Simulation summary

formula	space group	method	theoretical E_g^dir [eV]	theoretical E_g (with SOC) [eV]
AuK2P	Cmcm	HSE	1.49	1.40
TlKGeTe5	I4/mcm	HSE	0.33	0.14